Simulation summary

r2SCAN+rVV10 run on Al3BSb4 [R3m] finished: formation enthalpy = 0.04 eV/atom
HSE06 hybrid DFT run on CaLaPt2Zn2 [P-3m1] finished: formation enthalpy = -0.87 eV/atom
PET-OMat-S (machine-learned potential) run on Sc2ZrAl6 [P6/mmm] finished: formation enthalpy = -0.47 eV/atom
HSE06 hybrid DFT run on Li5PTe [P4/mmm] (remark: doubtful: it includes the strain energy of another functional's geometry) finished: formation enthalpy = -0.86 eV/atom
MACE-MPA-0+D3(BJ) (machine-learned potential) run on SrCaCdTeO6 [#8] finished: formation enthalpy = -2.19 eV/atom
HSE06 hybrid DFT run on FePtP [#129] finished: formation enthalpy = -0.07 eV/atom
PET-OMat-S (machine-learned potential) run on Ca5SSe4 [Immm] finished: formation enthalpy = -2.04 eV/atom
DFT-LDA run on GaPbO3 [P-31m] finished: formation enthalpy = -1.51 eV/atom
rev-vdW-DF2 run on Mg2NbN3 [#15] (remark: doubtful: it includes the strain energy of another functional's geometry) finished: formation enthalpy = -1.16 eV/atom
DFT (PBEsol) run on CaY2Au3 [P4/mmm] finished: formation enthalpy = -0.83 eV/atom
RPA@r2SCAN run on ScN [P42/mnm] finished: formation enthalpy = -1.76 eV/atom [experiment: ScN (Fm-3m): formation enthalpy -75 kcal/mol (298 K)]
optB88-vdW run on Li2MgGeSe3S [P1] finished: formation enthalpy = -1.05 eV/atom
DFT-LDA run on MoWO6 [#28] (remark: doubtful: it includes the strain energy of another functional's geometry) finished: formation enthalpy = -2.41 eV/atom
RPA@r2SCAN run on LaBiO2Se [#107] finished: formation enthalpy = -2.18 eV/atom
PET-MAD-S 1.6 (machine-learned potential) run on In3Ga3P4Sb2 [P3m1] finished: formation enthalpy = -0.29 eV/atom
r2SCAN meta-GGA run on Mg2HgZn2Te5 [R3m] finished: formation enthalpy = -0.67 eV/atom